{"compound": "a regular Zn-O bond near the interface of amorphous Al2O3 on ZnO(11-20)", "system": "0.1 Å into the ZnO from interface 1, total charge 0, reaction: Zn-O + H2 → Zn-H + H-O", "method": "r²SCAN", "remark": "one path at one site in one model; the reactants have a lower arrangement; not checked against measurements", "ETS − EIS [eV]": 0.15, "reaction energy (negative = exothermic) [eV]": -0.25}
{"compound": "fluorinated β-phase Ga2O3(010) with 11.6 F per square nanometre", "system": "ligand transfer F* + BCl3 → Cl* + BFCl2, which hands Cl to a top Ga atom (originally bonded to 3 F and 2 O), 1.37 nm² supercell", "method": "r²SCAN+rVV10", "remark": "not checked against measurements; the ligand ends on another atom; the surface is metastable, as it has a lower form", "reaction energy ΔE = E(separated products) − E(separated reactants) [eV]": -0.93}
{"compound": "otherwise hydrogen-covered silicon (110) surface", "system": "reaction H2O(g) → OH* + H* (dissociative adsorption) at two top atoms that face each other across a trough (bare Si and bare Si), 1.25 nm² supercell", "method": "r²SCAN+rVV10", "remark": "this method missed its lab check on barriers; no saddle was found", "reaction barrier referenced to the starting point of the path [eV]": 0.00}
{"compound": "SiO2(101) (α-cristobalite, 4.9 single silanols/nm²)", "system": "band of the O-H stretch of weakly hydrogen-bonded OH bonded to Hf and Si (one mode per cell) at the reacting site after the step Hf-O-H* + TiCl4 → Hf-O-TiCl3* + HCl (earlier: HfCl4 binds at O-H and loses Cl as HCl, then H2O replaces the grafted group's Cl with OH, releasing HCl (three times)), 1.6 nm² surface cell", "method": "r²SCAN+rVV10", "remark": "the product may have lower forms", "average length of the stretching bonds [Å]": 0.979, "Cartesian interatomic force constant along the bond [eV/Å²]": 42.8, "hydrogen-bonding distance r(H···O) [Å]": 2.28}